Computed values

Formula; Symmetry; Case; Method; Result
HgMoO4; C2/c, no. 15; -; HSE06; calculated bandgap energy 3.57 eV
Li2Ba2BeSi5O14; C2; -; r²SCAN; net spin moment 0.00 μ_B/atom
monoclinic FOSc; P2_1/c, no. 14; -; HSE06; calculated bandgap energy 6.45 eV
Cs2AgCrI6; R-3m; -; r²SCAN+rVV10; net spin moment 0.00 μ_B/atom
IrLaLuO6; P312, no. 149; -; r²SCAN; "density 7.67 g cm⁻³; cohesive energy Ec 6.03 eV atom⁻¹"
Be2Li10O7; P-1, no. 2; -; PBE; calculated direct band gap 4.89 eV
Lu(OH)3·H2O; P1, no. 1; -; r²SCAN+D4; "density 4.84 g cm⁻³; decomposition energy ΔEd (compound minus competing phases) 59 meV per atom"
LuO4P; P4/nbm, no. 125; -; r²SCAN; net spin moment 0.00 μ_B/atom
Mn2(CO3)(SeO3); Pc; -; r²SCAN+U; calculated direct band gap 3.68 eV
S2Te; C2, no. 5; -; r²SCAN; optical dielectric constant calculated with r2SCAN 8.96
Ag2CoSe2; Ibam, no. 72; element: Co; r²SCAN+U+V (U and V by linear response); energy gap at the r²SCAN+U+V level 0.39 eV
Ba2Cr2N5; I213; -; r²SCAN; net spin moment 0.11 μ_B/atom